Compound; Case; Method; Remark; Energy change of the reaction (products minus reactants) [eV]
undercoordinated Si atom with three C neighbours near the interface of 4H-SiC/SiO₂ on the polar faces of the 4H-SiC; 0.8 Å into the 4H-SiC from interface 1, the Si face, (0001), of 4H-SiC against SiO2, total charge 0, reaction: Si• + NH3 → Si-NH2 + H; HSE06 hybrid DFT; "one path at one site in one model; an end point may not be fully relaxed; the path dips below its start; not checked against measurements"; 1.81